H3O⁺-assisted cleavage of the Si–N bond of Si(NH2)3-NHSiH3 (a Si3N4 model cluster) by HF in water, associative reaction path, 1 M etchant as a preformed complex, 3 added explicit waters
functional: DLPNO-CCSD(T)/CBS//B3LYP-D4 plus ωB97M-V/SMD solvation
remark: this method missed its lab check; in ωB97M-V/SMD it lies below a neighboring minimum, so is no barrier from that side
Gibbs energy of the fourth transition state relative to the separated reactants (H transfer, 25 °C): -115.5 kJ/mol

amorphous In-Ga-Zn-O (In:Ga:Zn = 2:2:1), In atom (bonded to 6 O; 3.50 Å from the defect) at interstitial H (charge +1; as a hydroxyl; nearest metals Zn at 2.4 Å, Zn at 2.4 Å, In at 2.7 Å, In at 3.4 Å and Ga at 3.5 Å)
functional: HSE06 on r2SCAN geometries
remark: such values missed their lab check, which had only other elements; a learned potential made the glass
quadrupole coupling C_Q of ¹¹⁵In: -284 MHz

an extra Ru atom in organosilicate glass (SiCOH) with one methyl group to three Si, charge 0, mean over cells' lowest sites
functional: DD-PBE0 on r2SCAN geometries
remark: not checked against measurements; the glass is a bond-switching model; this method may prefer other sites
solution energy (against a free Ru atom): -0.52 eV

zinc indium gallium oxide ZnInGaO4 (R3m), As substituting for Ga, ordered model, q = 0, defect density 1e20 cm⁻³, orientational average
functional: PBEsol (partly with r2SCAN force constants) + T-matrix and Boltzmann transport
remark: the same calculation in r2SCAN missed its lab check; the real, disordered material conducts heat much less well
lattice thermal conductivity at 200 K: 26.9 W/(m K)
lattice thermal conductivity at 400 K: 12.8 W/(m K)
lattice thermal conductivity at 600 K: 8.47 W/(m K)